{"formula": "SrPbO2", "sg": "R-3m", "case": "at 4 GPa", "xc": "PBEsol", "computed bandgap energy [eV]": 1.49}